Calculated properties

tetragonal Hf5MnRh4 intermetallic (space group P4/mmm, #123); MACE-MPA-0 (machine-learned potential); Voigt–Reuss–Hill shear modulus: 48.87 GPa; VRH-averaged elastic modulus E: 133.2 GPa; elastic tensor component C11: 214.2 GPa; elastic tensor component C12: 128.4 GPa; elastic tensor component C13: 139.5 GPa; elastic tensor component C33: 210.3 GPa
ZrTiC2 (space group R-3m), (11-20) surface, 6.4 Å film; r2SCAN; surface energy σ: 3.27 J/m2
pyrite-type PbO2, Ge_Pb, 6.25% Ge; HSE06 (remark: doubtful: the run may have ended in a false, metastable or unconverged electronic or spin state); calculated E_gap (HOMO-LUMO): 0.000 eV
RbRuCl6 (space group R-3m), F substituting for Cl, 1 in 24; r2SCAN+D3(BJ)-ATM; net spin magnetization integrated over the cell: 0.000 Bohr magnetons; max. atomic spin moment ms: 1.885 Bohr magnetons
monoclinic Sc4Pb5Ge3 (scandium lead germanide) (space group Cm, #8); PET-MAD-S 1.6 (machine-learned potential); Voigt–Reuss–Hill shear modulus: 26.77 GPa; VRH-averaged elastic modulus E: 70.46 GPa; largest normal-mode wavenumber at the simulation cell's Brillouin-zone center: 220.2 cm-1; excess enthalpy over a mechanical mixture of Cmcm ScGe2 and Cmcm ScPb2: 93.89 meV/atom; Poisson's ratio from the Hill-averaged bulk and shear moduli: 0.316; isotropic aggregate VP: 3.419 km s⁻¹
Nb5In2 (space group C2/m), (100) surface, 9.9 Å film; HISS; N(E) within ~0.2 eV of EF: 0.652 states/eV per atom
monoclinic ScNb2O6 (scandium niobium oxide) (space group P21/c, #14), (010) facet, 4.8 Å film; HSE06 (remark: doubtful: the k-points may have missed a band edge, or a crossing of bands); CBM depth below vacuum: 3.55 eV
orthorhombic YCuO3 (yttrium copper oxide) (space group Pnma, #62), neutral O_i, 40-atom cell; PBEsol+U; net spin magnetization integrated over the cell: 0.000 Bohr magnetons; max. atomic spin moment ms: 0.174 Bohr magnetons